Calculated properties

- quartz (silica) [P3$_{2}$21], vacancy-As pair ($\mathrm{V_{Si}}$–$\mathrm{As_{Si}}$), most favourable atomic arrangement for each defect charge: DD-r2SCAN (remark: depends on the cell's size; not checked against measurements) relaxation volume (charge 0) -8.5 Å³
- 4H-SiC [P63mc], Mg on Si's site next to a vacancy of C, in its lowest form at each charge: HSE06 (remark: not checked against measurements) relaxation volume (charge +1, Fermi level at the valence band top) 4.1 Å³, relaxation volume (charge +1, Fermi level at the conduction band bottom) 4.5 Å³, slope of the formation energy with tensile biaxial strain in the (001) plane (charge +1, Fermi level at the valence band top) -112 meV/%, slope of the formation energy with tensile strain under uniaxial stress along [100] (charge +1, Fermi level at the valence band top, minimum over orientations) -61 meV/%, slope of the formation energy with tensile strain under uniaxial stress along [100] (charge +1, Fermi level at the valence band top, maximum over orientations) -11 meV/%
- disilicon dinitride oxide (Si$_{2}$N$_{2}$O) [Cmc2$_{1}$], F-Al pair ($\mathrm{F_{O}}$–$\mathrm{Al_{Si}}$), most favourable atomic arrangement for each defect charge: DD-r2SCAN (remark: the pair may not be bound; not checked against measurements) relaxation volume (charge -2, Fermi level at the valence band top) 7.8 Å³, relaxation volume (charge -2, Fermi level at the conduction band bottom) -12.4 Å³, slope of the formation energy with tensile biaxial strain in the (001) plane (charge -2, Fermi level at the valence band top) -84 meV/%, slope of the formation energy with tensile strain under uniaxial stress along [100] (charge -2, Fermi level at the valence band top) -33 meV/%
- zinc oxide (ZnO), N-Ga pair ($\mathrm{N_{O}}$–$\mathrm{Ga_{Zn}}$), most favourable atomic arrangement for each defect charge: HSE06 (remark: not checked against measurements) relaxation volume (charge 0) -0.4 Å³, slope of the formation energy with tensile biaxial strain in the (001) plane (charge 0) 6 meV/%, slope of the formation energy with tensile strain under uniaxial stress along [100] (charge 0, minimum over orientations) 1 meV/%, slope of the formation energy with tensile strain under uniaxial stress along [100] (charge 0, maximum over orientations) 3 meV/%
- titanium monosilicide (TiSi) [Pnma], I bound to the Si vacancy, I coordination: 7 Ti + 3 Si: r2SCAN (remark: rough, from a coarse k-mesh) relaxation volume 12.2 Å³
- zinc-blende InP [F-43m], Cr on In's site, in its lowest form at each charge: HSE06 relaxation volume (charge -1, Fermi level at the valence band top) -7.5 Å³, relaxation volume (charge -1, Fermi level at the conduction band bottom) -21.7 Å³, slope of the formation energy with tensile biaxial strain in the (001) plane (charge -1, Fermi level at the valence band top, minimum over orientations) -26 meV/%, slope of the formation energy with tensile biaxial strain in the (001) plane (charge -1, Fermi level at the valence band top, maximum over orientations) 58 meV/%, slope of the formation energy with tensile strain under uniaxial stress along [110] (charge -1, Fermi level at the valence band top, minimum over orientations) -13 meV/%, slope of the formation energy with tensile strain under uniaxial stress along [110] (charge -1, Fermi level at the valence band top, maximum over orientations) 29 meV/%
- WC [P-6m2], interstitial Ar, another low site, Ar takes a site of C and pushes that atom out, Ar next to 6 W and 3 C, host C displaced off the lattice sites, 0.43 Å from the nearest ideal C site: r2SCAN (remark: rough, from a coarse k-mesh) relaxation volume 15.2 Å³
- monoclinic HfO2 [P21/c], Ti on Hf's site next to Y on Hf's site, in its lowest form at each charge: HSE06 (remark: the pair may not be bound; not checked against measurements) relaxation volume (charge -3, Fermi level at the valence band top) 11.6 Å³, relaxation volume (charge -3, Fermi level at the conduction band bottom) 11.4 Å³
- beta-gallium oxide, C-Be pair ($\mathrm{C_{O}}$–$\mathrm{Be_{Ga}}$), most favourable atomic arrangement for each defect charge: r2SCAN (remark: not checked against measurements) relaxation volume (charge +3, Fermi level at the valence band top) 4.5 Å³, relaxation volume (charge +3, Fermi level at the conduction band bottom) 26.2 Å³, slope of the formation energy with tensile biaxial strain in the (001) plane (charge +3, Fermi level at the valence band top) 124 meV/%, slope of the formation energy with tensile strain under uniaxial stress along [100] (charge +3, Fermi level at the valence band top) 129 meV/%
- diamond cubic Si [Fd-3m], Bi on Si's site next to a vacancy of Si, in its lowest form at each charge: r2SCAN (remark: the spin is unsure) relaxation volume (charge +1, Fermi level at the valence band top) 1.7 Å³, relaxation volume (charge +1, Fermi level at the conduction band bottom) -1.1 Å³, slope of the formation energy with tensile biaxial strain in the (001) plane (charge +1, Fermi level at the valence band top, minimum over orientations) -15 meV/%, slope of the formation energy with tensile biaxial strain in the (001) plane (charge +1, Fermi level at the valence band top, maximum over orientations) -9 meV/%, slope of the formation energy with tensile strain under uniaxial stress along [110] (charge +1, Fermi level at the valence band top, minimum over orientations) -63 meV/%, slope of the formation energy with tensile strain under uniaxial stress along [110] (charge +1, Fermi level at the valence band top, maximum over orientations) 54 meV/%
- zincblende GeSi, Au substitutional on Si ($\mathrm{Au_{Si}}$), ordered alloy, lowest-energy configuration for each charge state: HSE06 (remark: the spin is unsure; not checked against measurements) relaxation volume (charge -1, Fermi level at the valence band top) 5.1 Å³, relaxation volume (charge -1, Fermi level at the conduction band bottom) 7.9 Å³, slope of the formation energy with tensile biaxial strain in the (001) plane (charge -1, Fermi level at the valence band top, minimum over orientations) -186 meV/%, slope of the formation energy with tensile biaxial strain in the (001) plane (charge -1, Fermi level at the valence band top, maximum over orientations) 41 meV/%, slope of the formation energy with tensile strain under uniaxial stress along [110] (charge -1, Fermi level at the valence band top, minimum over orientations) -89 meV/%, slope of the formation energy with tensile strain under uniaxial stress along [110] (charge -1, Fermi level at the valence band top, maximum over orientations) 20 meV/%
- zinc-blende GaP [F-43m], Mg on Ga's site next to O on P's site, in its lowest form at each charge: DD-r2SCAN (remark: not checked against measurements) relaxation volume (charge -1, Fermi level at the valence band top) -7.4 Å³, relaxation volume (charge -1, Fermi level at the conduction band bottom) -4.5 Å³, slope of the formation energy with tensile biaxial strain in the (001) plane (charge -1, Fermi level at the valence band top, minimum over orientations) 23 meV/%, slope of the formation energy with tensile biaxial strain in the (001) plane (charge -1, Fermi level at the valence band top, maximum over orientations) 98 meV/%, slope of the formation energy with tensile strain under uniaxial stress along [110] (charge -1, Fermi level at the valence band top, minimum over orientations) -28 meV/%, slope of the formation energy with tensile strain under uniaxial stress along [110] (charge -1, Fermi level at the valence band top, maximum over orientations) 76 meV/%
- titanium disilicide (TiSi$_{2}$) [Cmcm], interstitial Cl ($\mathrm{Cl_{i}}$), lowest-energy site, Cl coordinated by 4 Si and 3 Ti, host Si pushed off lattice sites: r2SCAN (remark: rough, from a coarse k-mesh) relaxation volume 29.2 Å³
- zircon (ZrSiO$_{4}$), H-La pair ($\mathrm{H_{i}}$–$\mathrm{La_{Zr}}$), most favourable atomic arrangement for each defect charge: HSE06 (remark: not checked against measurements) relaxation volume (charge 0) 19.2 Å³, slope of the formation energy with tensile biaxial strain in the (001) plane (charge 0) -379 meV/%, slope of the formation energy with tensile strain under uniaxial stress along [100] (charge 0, minimum over orientations) -217 meV/%, slope of the formation energy with tensile strain under uniaxial stress along [100] (charge 0, maximum over orientations) -145 meV/%
- gallium arsenide (GaAs), interstitial C ($\mathrm{C_{i}}$), most favourable atomic arrangement for each defect charge: DD-r2SCAN relaxation volume (charge +1, Fermi level at the valence band top) 15.0 Å³, relaxation volume (charge +1, Fermi level at the conduction band bottom) 33.3 Å³, slope of the formation energy with tensile biaxial strain in the (001) plane (charge +1, Fermi level at the valence band top, minimum over orientations) -161 meV/%, slope of the formation energy with tensile biaxial strain in the (001) plane (charge +1, Fermi level at the valence band top, maximum over orientations) 81 meV/%, slope of the formation energy with tensile strain under uniaxial stress along [110] (charge +1, Fermi level at the valence band top, minimum over orientations) -79 meV/%, slope of the formation energy with tensile strain under uniaxial stress along [110] (charge +1, Fermi level at the valence band top, maximum over orientations) 91 meV/%
- rutile germanium dioxide, Au substitutional on Ge ($\mathrm{Au_{Ge}}$), most favourable atomic arrangement for each defect charge: DD-r2SCAN (remark: not checked against measurements) relaxation volume (charge +1, Fermi level at the valence band top) 5.4 Å³, relaxation volume (charge +1, Fermi level at the conduction band bottom) 13.8 Å³, slope of the formation energy with tensile biaxial strain in the (001) plane (charge +1, Fermi level at the valence band top) -69 meV/%, slope of the formation energy with tensile strain under uniaxial stress along [100] (charge +1, Fermi level at the valence band top) -18 meV/%
- HZO (HfZrO$_{4}$) [Pc], O-Ta pair ($\mathrm{O_{i}}$–$\mathrm{Ta_{Hf}}$), ordered alloy, lowest-energy configuration for each charge state: HSE06 (remark: not checked against measurements) relaxation volume (charge -1, Fermi level at the valence band top) 2.0 Å³, relaxation volume (charge -1, Fermi level at the conduction band bottom) 0.2 Å³, slope of the formation energy with tensile biaxial strain in the (001) plane (charge -1, Fermi level at the valence band top) 95 meV/%, slope of the formation energy with tensile strain under uniaxial stress along [100] (charge -1, Fermi level at the valence band top) 47 meV/%
- zircon-type hafnium silicate, interstitial Be ($\mathrm{Be_{i}}$), lowest-energy structure on the migration pathway: PBEsol (remark: not checked against measurements) relaxation volume (charge +2, Fermi level at the valence band top) 3.9 Å³, relaxation volume (charge +2, Fermi level at the conduction band bottom) 11.2 Å³
- m-zirconia, Si-Ga pair ($\mathrm{Si_{Zr}}$–$\mathrm{Ga_{Zr}}$), most favourable atomic arrangement for each defect charge: DD-r2SCAN (remark: not checked against measurements) relaxation volume (charge -1, Fermi level at the valence band top) -0.8 Å³, relaxation volume (charge -1, Fermi level at the conduction band bottom) -1.1 Å³, slope of the formation energy with tensile biaxial strain in the (001) plane (charge -1, Fermi level at the valence band top) 273 meV/%, slope of the formation energy with tensile strain under uniaxial stress along [100] (charge -1, Fermi level at the valence band top) 38 meV/%
- niobium trialuminide (NbAl$_{3}$) [I4/mmm], interstitial N ($\mathrm{N_{i}}$), lowest-energy site, N coordinated by 5 Al and 1 Nb: r2SCAN (remark: rough, from a coarse k-mesh) relaxation volume 6.0 Å³
- CaF2 [Fm-3m], interstitial Ga, in the lowest form on its migration path: HSE06 (remark: a rival form or path lies close; not checked against measurements) relaxation volume (charge +1, Fermi level at the valence band top) 21.5 Å³, relaxation volume (charge +1, Fermi level at the conduction band bottom) 33.7 Å³
- rhombohedral LaAlO3 [R-3c], F on O's site next to N on O's site, in its lowest form at each charge: HSE06 (remark: rough, as the host's stress is far from linear; not checked against measurements) relaxation volume (charge +1, Fermi level at the valence band top) 3.6 Å³, relaxation volume (charge +1, Fermi level at the conduction band bottom) 2.1 Å³
- gallium nitride (GaN), Zn-Mn pair ($\mathrm{Zn_{Ga}}$–$\mathrm{Mn_{Ga}}$), most favourable atomic arrangement for each defect charge: r2SCAN (remark: not checked against measurements) relaxation volume (charge -1, Fermi level at the valence band top) 2.8 Å³, relaxation volume (charge -1, Fermi level at the conduction band bottom) -2.9 Å³, slope of the formation energy with tensile biaxial strain in the (001) plane (charge -1, Fermi level at the valence band top) -45 meV/%, slope of the formation energy with tensile strain under uniaxial stress along [100] (charge -1, Fermi level at the valence band top, minimum over orientations) -35 meV/%, slope of the formation energy with tensile strain under uniaxial stress along [100] (charge -1, Fermi level at the valence band top, maximum over orientations) -5 meV/%
- C [Fd-3m], Fe on C's site, in its lowest form at each charge: r2SCAN relaxation volume (charge -1, Fermi level at the valence band top) 8.7 Å³, relaxation volume (charge -1, Fermi level at the conduction band bottom) 7.9 Å³, slope of the formation energy with tensile biaxial strain in the (001) plane (charge -1, Fermi level at the valence band top) -437 meV/%, slope of the formation energy with tensile strain under uniaxial stress along [110] (charge -1, Fermi level at the valence band top, minimum over orientations) -251 meV/%, slope of the formation energy with tensile strain under uniaxial stress along [110] (charge -1, Fermi level at the valence band top, maximum over orientations) -181 meV/%
- rocksalt tantalum carbide [Fm$\bar{3}$m], W substitutional on Ta ($\mathrm{W_{Ta}}$): RPBE (remark: not checked against measurements) relaxation volume -1.6 Å³, slope of the formation energy with tensile biaxial strain in the (001) plane 51 meV/%, slope of the formation energy with tensile strain under uniaxial stress along [100] 22 meV/%
- theta-alumina, interstitial Mo ($\mathrm{Mo_{i}}$), lowest-energy structure on the migration pathway: r2SCAN (remark: a rival form or path lies close; not checked against measurements) relaxation volume (charge +2, Fermi level at the valence band top) 15.7 Å³, relaxation volume (charge +2, Fermi level at the conduction band bottom) 30.1 Å³
- aluminum arsenide (AlAs), Te-Si pair ($\mathrm{Te_{As}}$–$\mathrm{Si_{Al}}$), most favourable atomic arrangement for each defect charge: DD-r2SCAN (remark: the pair may not be bound; not checked against measurements) relaxation volume (charge +2, Fermi level at the valence band top) 8.4 Å³, relaxation volume (charge +2, Fermi level at the conduction band bottom) 2.6 Å³, slope of the formation energy with tensile biaxial strain in the (001) plane (charge +2, Fermi level at the valence band top) -43 meV/%, slope of the formation energy with tensile strain under uniaxial stress along [110] (charge +2, Fermi level at the valence band top, minimum over orientations) -24 meV/%, slope of the formation energy with tensile strain under uniaxial stress along [110] (charge +2, Fermi level at the valence band top, maximum over orientations) -18 meV/%
- cubic Sc2O3 [Ia-3], N on O's site next to N on O's site, in its lowest form at each charge: r2SCAN (remark: not checked against measurements) relaxation volume (charge +2, Fermi level at the valence band top) 6.6 Å³, relaxation volume (charge +2, Fermi level at the conduction band bottom) 9.2 Å³
- titanium carbide (TiC) [Fm$\bar{3}$m], interstitial Cl ($\mathrm{Cl_{i}}$), alternative low-energy site, Cl kicks out a host C atom and occupies its site, coordinated by 6 Ti and 5 C, 0.05 Å from the nearest ideal C position, with host C displaced off-lattice: r2SCAN (remark: rough, from a coarse k-mesh) relaxation volume 19.0 Å³
- tantalum nitride (TaN) [P$\bar{6}$2m], C bound to the N vacancy, C coordinated by 5 Ta: r2SCAN (remark: rough, from a coarse k-mesh) relaxation volume 1.1 Å³
- C-type yttrium oxide, vacancy-Zn pair ($\mathrm{V_{Y}}$–$\mathrm{Zn_{Y}}$), lowest-energy structure on the migration pathway: PBEsol (remark: the pair may not be bound; a rival form or path lies close; not checked against measurements) relaxation volume (charge -4, Fermi level at the valence band top) 12.5 Å³, relaxation volume (charge -4, Fermi level at the conduction band bottom) -3.9 Å³
- bixbyite In2O3 [Ia-3], Mg on In's site next to Mg on In's site, in its lowest form at each charge: DD-r2SCAN (remark: not checked against measurements) relaxation volume (charge 0) -7.3 Å³, slope of the formation energy with tensile biaxial strain in the (001) plane (charge 0, minimum over orientations) 41 meV/%, slope of the formation energy with tensile biaxial strain in the (001) plane (charge 0, maximum over orientations) 169 meV/%, slope of the formation energy with tensile strain under uniaxial stress along [110] (charge 0, minimum over orientations) 7 meV/%, slope of the formation energy with tensile strain under uniaxial stress along [110] (charge 0, maximum over orientations) 91 meV/%